{"compound": "AuNb2Se6", "space_group": "C2/m, No. 12", "method": "r2SCAN+rVV10", "DOS at EF [per eV per atom]": 0.34}
{"compound": "Zr2TaAu", "space_group": "Pmmm, No. 47", "method": "r2SCAN", "volume-normalised absorption cross-section of a small spherical particle in water over 400–700 nm [μm²/μm³]": 16, "volume-normalised absorption cross-section of a small spherical particle in water over 700–1350 nm [μm²/μm³]": 4.6}
{"compound": "PrCu2Si2", "space_group": "I4/mmm, No. 139", "method": "r2SCAN", "shear modulus G [GPa]": 78.9, "tensile modulus [GPa]": 193, "Poisson ratio": 0.23, "theoretical density [g/cm3]": 6.49, "incompressibility K [GPa]": 118, "universal anisotropy": 0.18}
{"compound": "CuInHfTe3", "space_group": "Pnma, No. 62", "method": "r2SCAN+rVV10", "energy above the convex hull [meV per atom]": 74, "cohesion energy [eV/atom]": 4.06, "theoretical density [g/cm3]": 7.35, "SOC-corrected formation energy [eV/atom]": -0.553}